Computed values

LiHg6Cd [P4/mmm]
functional: optB86b-vdW
electronic DOS in a window of about ±0.2 eV centered on the Fermi energy: 0.315 states/eV per atom

Hf3V2Ru2In4 [Pbam]
functional: GGA-PBE
E_form: -0.20 eV per atom

ordered NiSn0.75Si0.25 [Pm]
functional: r²SCAN
electronic DOS in a window of about ±0.2 eV centered on the Fermi energy: 0.303 states/eV per atom

ordered Hf0.25Zr0.75O2 [P-4m2], -3% uniaxial strain along [001], other dimensions held
functional: GGA-PBE
average nearest-neighbor distance: 2.086 Å
minimum first-shell coordination distance d_min of O: 2.082 Å
d_max from O to its first coordination shell: 2.088 Å

BaO [P4/nmm]
functional: HSE
calculated lowest direct bandgap: 4.934 eV
measured: BaO (NaCl type, Fm-3m): smallest direct gap = 3.98 eV (single crystal, 2 K, direct gap at X point)

monoclinic MnSb2S4, +1.5% biaxial strain in the (001) plane, other dimensions held
functional: r2SCAN+rVV10
magnetic moment: 0.71 μB per atom

ordered MoS1.25Se0.75 [P3m1]
functional: PBE+D3(BJ)
volumetric mass density: 5.958 g/cm3
average nearest-neighbor distance: 2.443 Å
a-axis lattice constant: 3.195 Å
c-axis lattice parameter: 24.63 Å
average distance from the Mo site to its 6 nearest neighbors: 2.448 Å

CaZnAsF [P-6m2], at 6 GPa
functional: DFT-LDA
mean atomic volume: 21.4 Å³/atom